Simulation summary

| Compound | Space group | System | experiment | Functional | Remark | Result |
|---|---|---|---|---|---|---|
| IrCo3Si4 | R3 | - | - | MACE-MPA-0 (machine-learned potential) | - | GH 115.4 GPa; Hill Young's modulus EH 300.2 GPa; elastic constant C11 396.9 GPa; elastic constant C12 165.8 GPa; elastic constant C13 176.6 GPa; elastic constant C33 435.9 GPa |
| TaMo2S3Se3 | P3m1 | - | - | LAK | - | N(E) within ~0.2 eV of EF 0.251 states/eV per atom |
| fluorite-type SiO2 | Fm-3m | at 8 GPa | SiO2 (hexagonal) at ambient pressure: density = 2650 kg/m³, or 2.65 g/cm³ (298 K) | GGA-PBE | - | ρ_calc 4.234 g/cm^3; average nearest-neighbor distance 1.971 angstrom; minimum nearest-neighbour distance for Si 1.971 angstrom |
| InAlO3 | R3c | - | - | GGA-PBEsol | - | formation enthalpy -2.36 eV atom⁻¹ |
| CuAg2TeS3I | Cm | - | - | SevenNet-0+D3(BJ) (machine-learned potential) | - | GH 5.63 GPa; Hill Young's modulus EH 16.08 GPa |
| Ge2N2O | Cmc21 | - | - | GGA-PBE | doubtful | formation enthalpy -0.54 eV atom⁻¹ |
| AuAlTe2 | P3m1 | -1.2% equibiaxial strain in (0001) | - | GGA-PBE | - | N(E) within ~0.2 eV of EF 0.281 states/eV per atom; mean magnitude of the group velocity on the Fermi surface 3.186 10⁵ m/s |
| CaMg3O8 | R-3 | - | - | SevenNet-l3i5 (machine-learned potential) | - | volume 10.6 Å³/atom |
| BaCdC2O6 | R-3m | - | - | GGA-PBEsol | - | elastic constant C13 48.34 GPa; elastic constant C33 87.44 GPa; elastic constant C44 12.29 GPa; Poisson's ratio (Hill) 0.363; polycrystalline P-wave velocity 4.765 km s⁻¹; aggregate shear-wave velocity VS 2.212 km s⁻¹ |
| GaB3N3Sb | Pmm2 | - | - | PBE+D3(BJ) | - | volume 13.0 Å³/atom |
| CuAlMo2S8 | P2 | - | - | GGA-PBEsol | - | volume 16.8 Å³/atom |
| Li4ZrS3O | Cmc21 | [100] axis strained uniaxially by +0.8% | - | GGA-PBE | - | volume 17.8 Å³/atom |